Calculated properties

GaTaCGe (#156), -2% biaxial strain in the (0001) plane by DFT-PBE → strain normal to the (0001) plane 1.189 %
VNbO4 (#119) by DFT-PBE → lattice constant a 3.885 Å, lattice constant c 9.845 Å, density 4.647 g/cm³, mean distance to the nearest neighbour 1.987 Å, shortest distance from O to its first shell of neighbours 1.982 Å, longest distance from O to its first shell of neighbours 2.064 Å